gaseous RhOF2, name: difluorooxorhodium; binary-encounter-Bethe (BEB) theory on Hartree-Fock orbitals with an ωB97M-V threshold (remark: not checked against measurements; Hartree-Fock's electronic state may differ from DFT's); electron-impact total ionization cross section (TICS) at 12 eV 0.0153 Å²; electron-impact total ionization cross section (TICS) at 15 eV 0.188 Å²; electron-impact total ionization cross section (TICS) at 20 eV 1.03 Å²; electron-impact total ionization cross section (TICS) at 30 eV 3.22 Å²; electron-impact total ionization cross section (TICS) at 50 eV 5.57 Å²; electron-impact total ionization cross section (TICS) at 70 eV 6.55 Å²
fluorine interstitial (F_i) in amorphous In-Zn oxide with In:Zn = 5:1, at a site where it rests at charge -1 as a fluoride ion, with F bonded to In at 2.29 Å, Zn at 2.30 Å, In at 2.35 Å, In at 2.65 Å, Fermi level at the conduction band minimum, against ½F2; DD-PBE0 (remark: a learned potential made the glass; not checked against measurements; one site in one model); defect formation energy, q = -1 -3.26 eV
Al(OiPr)3 adsorbed on bare Cu(111), molecular adsorbate, areal density 0.67 nm⁻²; r2SCAN+rVV10 (remark: this method missed its lab check; counts from the monomer, though the vapour can be largely dimers); adsorption energy E_ads (negative = exothermic) -2.27 eV
NbCl₅ on am-HfO₂ with a surface OH concentration of 6.7×10¹⁴ cm⁻², molecular adsorbate, areal density 0.84 nm⁻²; r2SCAN+rVV10 (remark: one small patch, and a learned potential made the glass; a bond of the surface opens); Bader charge on the adsorbate (net, positive for electron loss) -0.34 e; adsorption-induced vacuum level shift 1.65 eV
amorphous SiO₂ with 4.1 OH/nm², reaction O-H* + MoCl5 → O-MoCl4* + HCl at a full inhibitor layer of acetic acid (bound by AcOH + OH* → C2H3O2* + H2O; 3.4 per nm²), 1.45 nm² of surface per supercell; HSE06-D3(BJ)//r2SCAN+rVV10 (remark: not checked against measurements; one patch of a glass that a learned potential made; the slab has a lower form); saddle-point energy relative to the isolated reactants 1.42 eV; transition-state energy relative to the adsorbed state 2.59 eV; ΔETS, inhibited minus uninhibited surface, each at its best site 1.93 eV; ΔE_rxn (separated reactants → adsorbed products) -0.03 eV; energy of the separated products relative to the separated reactants 0.48 eV
monoclinic P21/c phase of Hf₀.₅Zr₀.₅O₂ with 1.56% uncompensated vacancies on the O sublattice, -2% biaxial strain relative to the polar phase's (001) plane, lowest-energy orientation for this phase, one Hf₁₆Zr₁₆O₆₃ SQS cell; r2SCAN+rVV10; Q_Bader(Hf), mean 2.71 e; Q_Bader(Zr), mean 2.60 e; Q_Bader(O), mean -1.35 e
wurtzite GaN with 33.3% Sc on the cation sublattice, the Sc atoms occupying only every other basal plane, Ga₃₂Sc₁₆N₄₈ periodic cell, no epitaxial constraint, relaxed lattice, free of domain walls; HSE06 (remark: the same calculation in r2SCAN+rVV10 missed its lab check); piezo coefficient d33 7.5 pm/V; piezo coefficient d31 -3.1 pm/V; piezo coefficient d15 -4.0 pm/V; piezoelectric strain coefficient d33,f of a laterally clamped film, along c 4.79 pm/V
Ir(111)-(2×2) with 0.25 ML of O in fcc sites, O atom (bonded to C; accepting an H bond from O) of intact adsorbed acetylacetone (enol), 0.98 nm⁻² coverage; PBEsol ΔSCF on r2SCAN+rVV10 geometries (remark: its lab check passed, but had no case like this; a bond of the surface opens); O 1s core-electron binding energy (CEBE) from EF on a scale anchored to one measured line 530.66 eV
H-covered Si₀.₅Ge₀.₅(100) surface (2×1, 1 H on each dimer atom), etch step (*Ge)2(*SiH)GeH + NF2(g) → (*Ge)2(*SiH)Ge• + NHF2(g) (NF2• taking H), simulation box with 1.22 nm² in-plane area; r2SCAN+rVV10 (remark: one random arrangement of the alloy); ZPE correction to the activation energy from the adsorbed state -0.05 eV; zero-point energy correction to the TS energy with respect to the isolated reactants -0.03 eV; ZPE correction to the reactant adsorption energy 0.02 eV; zero-point energy correction to the reaction energy from separated reactants to separated products 0.16 eV
hcp Ti(0001) interlayer of 2 atomic planes between fcc Ir(111) leads, written from the bottom layer up, lattice-matched with 16:13:16 surface cells, strains up to 1.8%, close-packed rows misoriented by 14° at the lower interface and 14° at the upper, upper lead in the same crystal orientation as the lower; PBEsol (remark: the same calculation in r2SCAN missed its lab check; an idealized interface; a layer is distorted or partly rebuilt; a lower structure may exist); work of adhesion (between the lower Ir and the Ti) 5.58 J/m²; interfacial adhesion energy between the Ti and the upper Ir 5.69 J m-2
the reactant complex of the gas-phase ligand exchange IrCl(CO)3 + BH3 → IrH(CO)3 + BH2Cl, singlet; PW6B95-D3(BJ)//ωB97X-D3(BJ) (remark: not checked against measurements); enthalpy relative to the separated reactants at 298 K -37.7 kJ/mol
I transfer to the surface, SiIOC(CH₃)(CHC(CH₃)(O))* → SiOC(CH₃)(CHC(CH₃)(O))* + I*, on Si-terminated CoSi₂(111); rev-vdW-DF2 (remark: not checked against measurements); ΔrE for separately adsorbed species 0.07 eV
amorphous oxide with a metal composition of In:Ga:Zn = 2:1:1, In atom (bonded to 6 O at 2.08 to 2.42 Å), sample 2, generated by quenching, no defect introduced; r2SCAN (remark: such values missed their lab check, which had only other elements; a learned potential made the glass); quadrupole coupling constant C_Q of ¹¹⁵In 285 MHz; ηQ 0.61
a-InGaZnO₄, Zn atom (bonded to 4 O; 3.59 Å from the defect) at interstitial H (charge -1; as a hydroxyl; nearest metals Zn at 2.2 Å, Zn at 2.3 Å, Ga at 2.4 Å, In at 2.7 Å and In at 3.0 Å); r2SCAN (remark: not checked against measurements; a learned potential made the glass; it may ionize in a larger cell; metals trap two of the electrons, and in HSE06 such forms are almost never as stable as charge +1; includes a lasting rearrangement of the glass; without the cell's charged background, about 0.2 eV higher per unit of positive charge; with the core hole its sign may differ); initial-state Zn 1s core-level binding energy shift relative to the Zn average in the defect-free film 0.07 eV; initial-state ΔBE(Zn 1s) vs. the same atom without the defect -0.06 eV
MoCl₄(g) + 12 SiHCl₃(g) → MoSi₂(s) + 10 SiCl₄(g) + 6 H₂(g); optB88-vdW//rev-vdW-DF2 (remark: this method missed its lab check, putting depositions too far uphill); reaction energy without zero-point or thermal corrections -3.20 eV; reaction free energy at 200 °C with each gas at 1 bar -3.78 eV; reaction free energy at 300 °C with each gas at 1 bar -3.86 eV; reaction free energy at 400 °C with each gas at 1 bar -3.94 eV
Al₃Hf (I4/mmm, #139), Al_Hf–V_Hf defect complex, D0₂₂ phase; PBEsol (remark: the same calculation in r2SCAN missed its lab check on diffusion in compounds; its lowest form is 2 × Hf vacancy plus Al interstitial); effective defect formation energy in the stoichiometric compound at 300 °C 3.58 eV
the gas-phase silylation SiH3I + SiH4 → Si2H6 + HI; ωB97X-D3(BJ); Si-Si distance (new bond in the first product) 2.33 Å; Si-Si Mayer bond order (new bond in the first product) 0.95; Hirshfeld charge q(Si) at the first product's reaction site 0.20 e; d(H–I) of the new bond in the second product 1.61 angstrom; MBO(H–I) for the new bond in the second product 0.99
single gas-phase pair of neutral N and Nb atoms, projectile: N, target: Nb at rest, energy: lab frame, scattering: classical, potential: repulsive part, state: lowest found; scalar-relativistic r2SCAN (remark: not checked against measurements); nuclear stopping power per unit atomic number density at 115 eV 64.4 eV Å²; nuclear stopping power per unit atomic number density at 345 eV 120 eV Å²; nuclear stopping power per unit atomic number density at 1151 eV 193 eV Å²; nuclear stopping power per unit atomic number density at 3452 eV 256 eV Å²
pristine (0001) facet of Co, ordered monolayer of the sulfonic acid C8H18O3S (R-SO3H → RSO3* + ½ H2, R = octyl), surface density 3.17 molecules per nm², 1 in each cell; optB88-vdW on rev-vdW-DF2 geometries (remark: not checked against measurements; noisy by about 0.05 eV); substrate workfunction (WF) before SAM deposition 5.23 eV
the aqueous cleavage of the Si-C bond of Si(CH2SiH3)2(OH)-CH2SiH3 (a cluster model of SiC or SiCO) by OH⁻, 3 further explicit waters, etchant at 1 mol/L, associative path; ωB97M-V/SMD//B3LYP-D4 (remark: this method missed its lab check); Gibbs free energy of the reactant complex relative to the separated reactants at 25 °C -3.2 kJ/mol; activation free energy from the separated reactants to the first transition state (Si–O bond formation) at 25 °C 65.0 kJ/mol; Gibbs energy of the addition intermediate at 25 °C measured from the isolated reactants 46.6 kJ/mol; G(TS2) − ΣG(isolated reactants) for Si–C bond breaking with H transfer at 25 °C 115.3 kJ/mol; Gibbs energy ΔG of the post-reactive complex relative to the reactants at infinite separation (25 °C) -82.0 kJ/mol
gaseous pyrimidine; ωB97M-V without VV10//ωB97X-D3(BJ); electric dipole moment 2.35 D; average static electronic dipole polarizability 8.59 Å^3
O₆Pb₂TiZr (R3m, #160), hafnium on the lead site (HfPb), substitutional site 3a, coordination number 9 with O ligands, mean bond length at the site 2.77 Å; r2SCAN (remark: a lower state may be missing; the spin is unsure); number of unpaired spins in charge state +2 0.0; number of unpaired spins in charge state +1 1
C at the symmetric (11-21)[1-100] tilt GB in Ru (hcp), interstitial solute, N/A = 1.19 nm⁻²; PBEsol + Landauer transport (remark: the same calculation in r2SCAN missed its lab check on pure metals' clean boundaries); solute-induced increase in specific grain boundary resistance 0.075 fΩ m²; resistance-area product 0.473 fΩ m²; mean reflection coefficient for electrons 42.4 %; Landauer conductance per unit cross-sectional area 0.8980 ×10¹⁵ S/m²
reaction HfCl₂(OH)(g) + e⁻ → HfCl₂(g) + OH⁺(g) + 2e⁻; ωB97M-V//ωB97X-D3(BJ) (remark: not checked against measurements); 0 K thermochemical threshold energy 18.52 eV